At the RPBE ΔSCF on r²SCAN+rVV10 geometries level, a surface Ti atom (bonded to 5 N, and to N of the adsorbate; level with the adsorbate-free surface's top heavy atom; one of 3 alike) beside the adsorbed product of the step ZrCp(NMe2)3 → Zr(C5H5)(NMe2)2* + NMe2* on bare TiN(100) (coverage 0.86 per nm²) (remark: its lab check passed, but had no case like this; the program warned about the relaxation's electronic state; its calibration, in a metal, may not carry over; the product may have lower forms) shows a BE(Ti 2p3/2) relative to the Fermi edge with single-line experimental calibration of 454.83 eV. At the PBEsol ΔSCF on r²SCAN+rVV10 geometries level, a Ti atom (in C6H18N3Ti; bonded to 3 N and H, and to 2 Si of the surface) of reacted TiCp(NMe2)3 (split into C6H18N3Ti (on Si and Ti) and C5H5 (on Ti)) on bare C54-TiSi2(001) (coverage 0.64 per nm²) (remark: its lab check passed, but had no case like this; the thin slab distorts; the surface is metastable, as it has a lower form; its calibration, in a metal, may not carry over; other products may be lower; less sure for a transition metal in a compound) shows a BE(Ti 2p3/2) relative to the Fermi edge with single-line experimental calibration of 454.42 eV. According to HSE06 ΔSCF on r²SCAN+rVV10 geometries, a surface Ti atom (bonded to 5 O, and to O of the adsorbate; 0.6 Å below the adsorbate-free surface's top heavy atom) beside intact adsorbed AlMe2(OiPr) on bare anatase TiO2(101) (coverage 0.86 per nm²) (remark: its lab check passed, but had no case like this; its calibration, in a metal, may not carry over; less sure, as electrons probably drifted into a level that the hole pulls down; less sure for a transition metal in a compound) has a Ti 2p3/2 core-level binding energy (CLBE, from the surface's pre-adsorption vacuum level, aligned to one measured peak) of 463.69 eV.